Within r2SCAN, chalcopyrite AgFeSe2 (I-42d) is found to have a cell length a of 5.924 Å, a lattice constant c of 10.95 Å, a density ρ of 5.561 g/cm^3 and a mean nearest-neighbour distance of 2.440 Å.
Na2LaBiTe3S (Pm) was studied in r2SCAN, where its atomic volume equals 31.9 A^3/atom.
Al$_{2}$In$_{4}$P$_{3}$Sb$_{3}$ (P3m1) (uniaxially strained by -1.6% along [11$\bar{2}$0]) was studied in r2SCAN (remark: without LO-TO splitting), where its highest-frequency Γ mode without LO–TO splitting equals 427 cm⁻¹.
Within PET-OMat-S (machine-learned potential), IrLaSi (P4/nmm) is found to have a formation enthalpy of -0.94 eV per atom.